First-principles data

TlBiCuGaO4 (P21/c), temperature: 300; Boltzmann equation in PET-MAD, on a structure that the potential relaxed and DFT didn't; directionally averaged lattice contribution to the thermal conductivity at 300 K (MLFF + BTE) 0.65 W/m-K; highest principal lattice thermal conductivity at 300 K from the Peierls–Boltzmann equation with a machine-learned force field 0.94 W/m-K; lowest directional lattice thermal conductivity at 300 K from the Boltzmann transport equation with a machine-learning interatomic potential 0.32 W/m-K; κL,max/κL,min at 300 K (MLIP, BTE) 2.97; average lattice thermal conductivity without isotope scattering at 300 K from the Boltzmann transport equation with a machine-learned interatomic potential 0.65 W/m-K; average phonon broadening relative to mode frequency at 300 K from the BTE with a machine-learning force field 3.56 %